{"formula": "UTl₂I₂Br₄", "sg": "C2/m, monoclinic", "xc": "r²SCAN+U", "electron density-of-states effective mass [m₀]": 15, "conduction band effective density of states N_c at 300 K [per cm³]": 1.4e+21, "separation between the lowest conduction band and the next one of the same spin [eV]": 0.27, "energy of the opposite-spin conduction band minimum above the CBM [eV]": 1.00, "hole effective mass m_p* [m₀]": 4.0, "valence band DOS mass [m₀]": 4.1}
{"formula": "Li6CuB4O10", "sg": "P-1", "xc": "r²SCAN", "electron density-of-states effective mass [m₀]": 14, "conduction band effective density of states N_c at 300 K [per cm³]": 1.3e+21, "separation between the lowest conduction band and the next one of the same spin [eV]": 0.30, "energy of the opposite-spin conduction band minimum above the CBM [eV]": 2.80, "valence band DOS mass [m₀]": 10, "valence band effective density of states N_v at 300 K [per cm³]": 8.2e+20}
{"formula": "K4BeP2", "sg": "R-3m", "xc": "r²SCAN+rVV10", "electron density-of-states effective mass [m₀]": 0.33, "conduction band effective density of states N_c at 300 K [per cm³]": 4.7e+18, "energy separation to the next conduction band [eV]": 1.71, "hole effective mass m_p* [m₀]": 4.6, "valence band DOS mass [m₀]": 15, "valence band effective density of states N_v at 300 K [per cm³]": 1.4e+21}
{"formula": "AgLaOS", "sg": "P4/nmm, tetragonal", "xc": "r²SCAN", "electron density-of-states effective mass [m₀]": 0.39, "conduction band effective density of states N_c at 300 K [per cm³]": 6.1e+18, "energy separation to the next conduction band [eV]": 1.24, "hole effective mass m_p* [m₀]": 0.87, "valence band DOS mass [m₀]": 1.7, "valence band effective density of states N_v at 300 K [per cm³]": 5.4e+19}
{"formula": "Cd₂CaCs₃Br₉", "sg": "P3̄m1, trigonal", "xc": "r²SCAN+rVV10", "electron density-of-states effective mass [m₀]": 0.29, "conduction band effective density of states N_c at 300 K [per cm³]": 3.9e+18, "energy separation to the next conduction band [eV]": 2.69, "hole effective mass m_p* [m₀]": 1.9, "valence band DOS mass [m₀]": 6.9, "valence band effective density of states N_v at 300 K [per cm³]": 4.5e+20}
{"formula": "C₂₁H₁₄O₂S", "sg": "P2₁, monoclinic", "xc": "r²SCAN+rVV10", "electron density-of-states effective mass [m₀]": 13, "conduction band effective density of states N_c at 300 K [per cm³]": 1.1e+21, "energy separation to the next conduction band [eV]": 0.00, "hole effective mass m_p* [m₀]": 10, "valence band DOS mass [m₀]": 6.6, "valence band effective density of states N_v at 300 K [per cm³]": 4.2e+20}
{"formula": "VO2", "sg": "P1", "xc": "r²SCAN+U", "electron density-of-states effective mass [m₀]": 3.8, "conduction band effective density of states N_c at 300 K [per cm³]": 1.9e+20, "separation between the lowest conduction band and the next one of the same spin [eV]": 0.17, "energy of the opposite-spin conduction band minimum above the CBM [eV]": 0.93, "hole effective mass m_p* [m₀]": 7.5, "valence band DOS mass [m₀]": 5.8}
{"formula": "CsRbPtH2", "sg": "R3m", "xc": "r²SCAN+rVV10", "electron density-of-states effective mass [m₀]": 2.5, "conduction band effective density of states N_c at 300 K [per cm³]": 9.8e+19, "energy separation to the next conduction band [eV]": 1.80, "hole effective mass m_p* [m₀]": 46, "valence band DOS mass [m₀]": 44, "valence band effective density of states N_v at 300 K [per cm³]": 7.3e+21}